Simulation summary

At the LAK on r²SCAN geometries level, an In atom (bonded to 7 O; 3.61 Å from the defect) at interstitial H (charge -1; as H on metal; nearest metals Ga at 1.7 Å, In at 2.2 Å, In at 2.8 Å, Ga at 2.9 Å and Ga at 3.1 Å) in amorphous indium gallium oxide with an atomic In:Ga ratio of 2:1 (remark: such values missed their lab check, which had only other elements; a learned potential made the glass; the structure isn't a minimum in HSE06; usually not the lowest form at this charge) shows a quadrupole coupling C_Q of ¹¹⁵In of -235 MHz.
According to HSE06 on r²SCAN geometries, an In atom (bonded to 5 O; to 4 O without the defect; 3.97 Å from the defect) at an O vacancy with one H 2.5 Å away (charge -1; as H on metal; the missing O was bonded to 4 In; the metals nearest to the vacant site are In at 1.9 Å, In at 2.0 Å, In at 2.0 Å, In at 2.4 Å and In at 3.7 Å) in a-InGaZnO (In:Ga:Zn = 4:1:1) (remark: such values missed their lab check, which had only other elements; a learned potential made the glass; the structure isn't a minimum in HSE06; it may ionize in a larger cell; metals trap two of the electrons, and in HSE06 such forms are almost never as stable as charge +1; includes a lasting rearrangement of the glass) has a quadrupole coupling C_Q of ¹¹⁵In of 244 MHz.
At the LAK on r²SCAN geometries level, an In atom (bonded to 6 O; 2.49 Å from the defect) at interstitial H (charge -1; as a hydroxyl; nearest metals In at 2.5 Å, In at 2.5 Å, Zn at 2.5 Å, In at 2.6 Å and In at 2.7 Å) in a-InGaZnO (In:Ga:Zn = 5:1:3) (remark: such values missed their lab check, which had only other elements; a learned potential made the glass; it may ionize in a larger cell; metals trap two of the electrons, and in HSE06 such forms are almost never as stable as charge +1; includes a lasting rearrangement of the glass) shows a quadrupole coupling C_Q of ¹¹⁵In of 109 MHz.
At the LAK on r²SCAN geometries level, an In atom (with a share of the trapped electrons; neighbours O at 2.11, 2.13, 2.13 and 2.23 Å; nearest metal In at 3.07 Å; 2.0 Å from the defect) at an O vacancy (charge 0; the missing O was bonded to 3 In; nearest metals In at 1.6 Å, In at 2.0 Å, In at 2.1 Å, Zn at 3.6 Å and Zn at 3.6 Å) in amorphous indium zinc oxide with an atomic In:Zn ratio of 2:1 (remark: such values missed their lab check, which had only other elements; a learned potential made the glass) shows a quadrupole coupling C_Q of ¹¹⁵In of -109 MHz and a field-gradient asymmetry η of 0.54.
According to HSE06 on r²SCAN geometries, an In atom (bonded to 5 O; 3.70 Å from the defect) at an O vacancy holding one H (charge +1; as H on metal; the missing O was bonded to 1 In and 2 Ga; nearest metals Ga at 1.9 Å, In at 2.2 Å, Ga at 2.4 Å, Ga at 2.9 Å and Ga at 3.5 Å) in amorphous indium gallium oxide with an atomic In:Ga ratio of 1:1 (remark: such values missed their lab check, which had only other elements; a learned potential made the glass; the sign means little, as η is near 1) has a quadrupole coupling C_Q of ¹¹⁵In of -202 MHz.
According to HSE06 on r²SCAN geometries, an In atom (bonded to 5 O; 1.90 Å from the defect) at an O vacancy (charge +2; the missing O was bonded to 3 In; nearest metals In at 1.9 Å, In at 2.0 Å, In at 2.2 Å, In at 3.7 Å and In at 3.9 Å) in amorphous indium zinc oxide with an atomic In:Zn ratio of 5:1 (remark: such values missed their lab check, which had only other elements; a learned potential made the glass) has a quadrupole coupling C_Q of ¹¹⁵In of -203 MHz.
According to LAK on r²SCAN geometries, an In atom (neighbours O at 2.10, 2.11, 2.20 and 2.21 Å; H at 1.82 Å; nearest metal In at 3.24 Å; 1.82 Å from the defect) at an O vacancy with one H 3.9 Å away (charge +1; as H on metal; the missing O was bonded to 1 In and 3 Zn; the metals nearest to the vacant site are Zn at 2.0 Å, Zn at 2.1 Å, Zn at 2.4 Å, In at 2.5 Å and In at 3.0 Å) in amorphous In-Ga-Zn oxide (In:Ga:Zn = 3:1:1) (remark: such values missed their lab check, which had only other elements; a learned potential made the glass) has a quadrupole coupling C_Q of ¹¹⁵In of -116 MHz and a field-gradient asymmetry η of 0.71.
According to LAK on r²SCAN geometries, an In atom (bonded to 6 O; 3.63 Å from the defect) at interstitial H (charge -1; as H on metal; nearest metals In at 1.8 Å, Zn at 2.1 Å, Ga at 2.7 Å, Zn at 3.1 Å and Ga at 3.5 Å) in a-InGaZnO (In:Ga:Zn = 3:2:1) (remark: such values missed their lab check, which had only other elements; a learned potential made the glass; usually not the lowest form at this charge; the sign means little, as η is near 1) has a quadrupole coupling C_Q of ¹¹⁵In of 149 MHz.